{"compound": "cubic AcNiO3", "space_group": "#221", "method": "r²SCAN", "net spin moment [μB/atom]": 0.20}
{"compound": "monoclinic Cs4BiCu6SbF22", "space_group": "#8", "method": "r²SCAN+U", "remark": "the magnetic order is undecided", "net spin moment [μB/atom]": 0.06}
{"compound": "tetragonal Ti2CuSn", "space_group": "#129", "method": "r²SCAN", "net spin moment [μB/atom]": 0.00}
{"compound": "triclinic LiFe(SO4)F", "space_group": "#2", "method": "r²SCAN+U", "remark": "the magnetic order is undecided", "net spin moment [μB/atom]": 0.12}